Computed values

(111) surface of germanium with every outermost atom terminated by a single hydrogen atom, etch step (*Ge)3Ge(OH) + H2O(g) + H2O(g) → (*Ge)2Ge(OH)2 + *GeH + H2O(g) (H2O breaking the Ge-Ge back bond, with a second H2O as the proton's relay), 1.25 nm² slab model
functional: transition-state theory on HSE06-D3(BJ)//r2SCAN+rVV10
remark: r2SCAN+rVV10 missed its lab check on barriers
common logarithm of the rate coefficient in s⁻¹ for crossing the barrier from the adsorbed state at 25 °C: -34.4
common logarithm of the rate coefficient in s⁻¹ for crossing the barrier from the adsorbed state at 250 °C: -14.9
common logarithm of the rate coefficient in s⁻¹ for crossing the barrier from the adsorbed state at 600 °C: -4.5

WC bicrystal containing the (41-53) twin boundary
functional: r2SCAN
remark: not checked against measurements
areal excess volume: 0.23 Å

amorphous ternary oxide containing indium and gallium in a mole ratio of 1 to 2, O atom (bonded to 2 In and 2 Ga; 3.31 Å from the defect) at an O vacancy (charge 0; the missing O was bonded to 2 In and 1 Ga; nearest metals In at 1.6 Å, Ga at 1.8 Å, In at 2.7 Å, Ga at 3.0 Å and Ga at 3.3 Å)
functional: r2SCAN
remark: not checked against measurements; a learned potential made the glass; with the core hole its sign may differ
O 1s binding energy shift in the initial-state approximation, relative to the O mean in the pristine film: -0.64 eV
O 1s binding energy shift in the initial-state approximation, relative to the same atom without the defect: -0.08 eV

dissociation of adsorbed Rh(CH2CHCH2)(CH2CHCH) into adsorbed Rh(CH2CHCH2) and CH2CHCH on the Al/Rh-terminated RhAl(110) surface bearing 3.0 I atoms per nm², lateral cell area: 1.01 nm²
functional: rev-vdW-DF2
remark: this method puts whole depositions too far uphill
reaction energy for separately adsorbed reactants and products: 0.17 eV

m-ZrO2, point defect Ru_Zr, charge +2, spin 1, about C1 symmetry, nucleus: O with 1 Ru at 1.84 Å and 2 Zr at 2.29 to 2.30 Å, 1.84 Å from the atom with the most spin
functional: r2SCAN on HSE06 geometries
remark: the ground state is unsure
eQV_zz/h at the ¹⁷O nucleus: -5.28 MHz
∫(ρ↑ − ρ↓) dV over the atom's Voronoi cell: 0.178 electrons

the reaction Al(CH2CHCH2)Cl* → Al(CH2CHCH2)* + Cl* on Al-terminated NiAl(100)
functional: harmonic transition-state theory on optB88-vdW//rev-vdW-DF2
remark: the same calculation in rev-vdW-DF2 missed its lab check on barriers
log10 of the rate constant of the forward reaction in s⁻¹ at 200 °C: 9.5
log10 of the rate constant of the forward reaction in s⁻¹ at 300 °C: 10.0
log10 of the rate constant of the forward reaction in s⁻¹ at 400 °C: 10.4
300 °C reverse rate constant per site at unit coverages, log10(k/s⁻¹): 8.6

amorphous In-Ga oxide (In:Ga = 1:5), O atom (bonded to 1 In and 2 Ga at 1.82 to 2.11 Å) (the higher in coupling of 2 such), defect-free, quenched sample 6
functional: r2SCAN with semicore states
remark: such values missed their lab check; a learned potential made the glass
nuclear quadrupole coupling constant C_Q of ¹⁷O: 5.13 MHz

the reaction chd* → cyclo[CH2CHCHCHCHCH]* + H* on Ru(0001) precovered with 1.9 chd per nm², 1.59 nm² cell, chd: 1,3-cyclohexadiene
functional: rev-vdW-DF2
remark: this method missed its lab check on clean surfaces' barriers; any barrier to entering the layer is left out
E_TS relative to the gas-phase reactant: -1.91 eV

antipolar o-HfO2 (001) film (Pbca, freestanding, 6 cation layers thick), indexed using lattice constants 10.0 × 5.2 × 5.0 Å, uncoated, 1 V_O and 2 Hf-site Al per lateral cell of 52 Å², dopants confined to the outermost cation plane
functional: r2SCAN on r2SCAN+rVV10 geometries
remark: not checked against measurements
energy of solution with corundum consumed and monoclinic HfO2 released: 0.101 eV per Al
change in the vacuum level difference across the slab relative to the undoped slab (surface closer to the dopants minus surface farther away): -0.88 eV

cubic MgO [Fm-3m, No. 225], Al_Mg-F_O, ground-state structure at each charge state q
functional: HSE06
remark: not checked against measurements
lowest eigenvalue of the elastic dipole tensor in charge state 0 (positive for lattice expansion): 7.2 eV
second-largest principal component of the elastic dipole tensor for charge state 0 (positive if the defect expands the lattice): 7.4 eV
elastic dipole tensor, max. principal value (q = 0, > 0 for expansion): 17.3 eV

β-Si3N4(0001) with NH2 and NH coverages of 6.0 and 6.0 nm⁻², etch step (*N)2(*NH)HfF + HF(g) → (*N)2HfF2···*NH2 (HF adding across the Hf-N back bond (to *NH); Hf in place of the reacting Si atom; the site also has a dative bond to *NH), 1.50 nm² slab model
functional: transition-state theory on HSE06-D3(BJ)//r2SCAN+rVV10 with a ωB97M-V cluster correction
remark: r2SCAN+rVV10 missed its lab check on barriers
log10 reaction rate (s⁻¹ per free site, from gas, 1 Torr, 250 °C): 3.0
log10 reaction rate (s⁻¹ per free site, from gas, 1 Torr, 600 °C): 3.1

(0001)-oriented α-Al2O3 with a hydroxylated surface, 15.3 bridge-bonded OH per nm², reaction O-H* + Ga2Cl6 → O-Ga2Cl5* + HCl (first ligand exchange), lateral cell area of 1.37 nm²
functional: RPBE//r2SCAN+rVV10
remark: r2SCAN+rVV10 missed its lab check on barriers; a barrierless path may exist; a higher saddle may lie on the way; other bonds change too; the path ends above the lowest product, and the step's own rise may be far lower
ΔE‡_overall, largest rise from any state to a subsequent one, desorption step included: 1.13 eV

diamond cubic Si [Fd-3m], Ga on Si's site next to S on Si's site, net spin 0 μB at charge +1 and 1 μB at charge 0
functional: r2SCAN
remark: such values missed their lab check
emission bandwidth at 0 K for electron capture by a center of charge +1: 0.06 eV
0 K emission peak width (FWHM) for capture of a VBM hole by the 0 charge state: 0.07 eV

H-passivated InN(0001), except at the reaction site, reaction OH* + H* → H2O(g) (recombinative desorption) at two neighbouring top atoms (In-OH and In-H), 0.75 ML H coverage, 1.30 nm² surface cell
functional: RPBE//r2SCAN+rVV10
remark: r2SCAN+rVV10 missed its lab check on barriers; the surface rearranged as it relaxed
E_act: 1.00 eV
ΔE‡_overall, largest rise from any state to a subsequent one, desorption step included: 1.00 eV

Ta(NtBu)(NEt2)3 adsorbed on bare wurtzite ZnO(10-10), coverage 0.54 per nm², intact
functional: r2SCAN+rVV10
adsorption-induced deformation energy of the surface: 1.07 eV
molecular deformation energy on adsorption: 3.26 eV
adsorbate-surface interaction energy E_int at the adsorbed geometry: -7.48 eV
E_c^nl contribution to E_ads: -1.32 eV

rutile TiO2 [P4_2/mnm, No. 136], point defect Tc_Ti, charge 0, spin 3/2, about D2h symmetry, nucleus: Ti with 6 O at 1.93 to 2.00 Å, 3.57 Å from the atom with the most spin, mean of 4 alike
functional: PBEsol on HSE06 geometries
remark: not checked against measurements
e²qQ/h of ⁴⁷Ti: -16.5 MHz

single rhodium atom supported on bare m-HfO2(-111)
functional: r2SCAN+rVV10
remark: the adatom is metastable, as it's lower once it enters or rearranges the surface
shortest distance to an O atom at the most stable adsorption site: 2.03 Å
adsorption height at the most stable site, measured from the clean surface's topmost atom: 0.57 Å
Bader charge at the most stable site: 0.10 e
Hirshfeld spin moment (absolute value) of the adsorbed atom at its global-minimum adsorption site: 0.87 μ_B

gas-phase oxidative addition Cu(acac) + N2H4 → Cu(acac)(NH2)2, acac: acetylacetonate
functional: transition-state theory with Eckart tunneling on PW6B95-D3(BJ)//ωB97X-D3(BJ)
remark: the same calculation in ωB97M-V missed its lab check on rates; spin-contaminated; may be far slower at low pressure; the pair may be trapped as a complex
log10 k_HPL at 100 °C (k in cm³/molecule/s): -19.7
log10 k_HPL at 200 °C (k in cm³/molecule/s): -18.5
log10 k_HPL at 300 °C (k in cm³/molecule/s): -17.7
log10 k_HPL at 400 °C (k in cm³/molecule/s): -17.1

cubic ScAl [Pm-3m, No. 221], anti-site disordering, S = 0.75 on a scale from 0 (random) to 1 (ordered), ferromagnetic start, static atoms, directional average, majority and minority spin currents in parallel
functional: LDA + Kubo-Greenwood on PBEsol geometries
remark: not checked against measurements; spin mixing could raise it; relaxed without spin
residual electrical resistivity: 156 μΩ·cm

Al(CH3)2BrCl on Al-terminated D0₂₃-ZrAl3(110)
functional: rev-vdW-DF2
shortest Br-Al distance (adsorbate Br, surface Al): 2.57 Å
shortest Cl-Al distance (adsorbate Cl, surface Al): 2.40 Å
intramolecular Al–Br bond length of the adsorbed species: 2.49 Å
intramolecular Al–C bond length of the adsorbed species: 1.95 Å
intramolecular Al–Cl bond length of the adsorbed species: 2.32 Å

dissociation of adsorbed H2 into 2 adsorbed H on Ir(211) precovered with 2.2 hexafluoroacetylacetonate per nm², 1.82 nm² cell, hfac: hexafluoroacetylacetonate
functional: harmonic transition-state theory on r2SCAN+rVV10//rev-vdW-DF2
remark: the same calculation in rev-vdW-DF2 missed its lab check on clean surfaces' barriers; the saddle is mainly another motion than the bond's breaking
300 °C reverse rate constant per site at unit coverages, log10(k/s⁻¹): 4.9

cubic BAs, C_As-V_B, ground-state structure at each charge state q
functional: HSE06
remark: not checked against measurements
lowest principal value of the elastic dipole tensor for q = -2, E_F = E_VBM (positive = expansive): -20.9 eV
P_2 (principal elastic dipole components ordered P_1 ≤ P_2 ≤ P_3, positive = expansive), q = -2, E_F = E_VBM: -10.2 eV
largest eigenvalue of the defect force-dipole tensor at charge -2, with the Fermi level at the valence band edge (positive when the defect expands the lattice): -3.3 eV

inward carbon diffusion at Al3Ti(110) (Al-terminated), 1.4 C atoms/nm², from the lowest-energy site within 2.15 Å below the surface to the lowest-energy site at a depth of 2.15–5 Å
functional: BEEF-vdW on rescaled rev-vdW-DF2 geometries
remark: not checked against measurements; a whole plane shifted sideways, so it may depend on the slab's size
E_a (overall, without ZPE): 2.10 eV

A-La2O3, Al_La-Hf_La, ground-state structure at each charge state q
functional: HSE06
remark: not checked against measurements
lowest principal value of the elastic dipole tensor for q = +1, E_F = E_VBM (positive = expansive): -20.9 eV
P_2 (principal elastic dipole components ordered P_1 ≤ P_2 ≤ P_3, positive = expansive), q = +1, E_F = E_VBM: -15.8 eV
largest eigenvalue of the defect force-dipole tensor at charge +1, with the Fermi level at the valence band edge (positive when the defect expands the lattice): 1.6 eV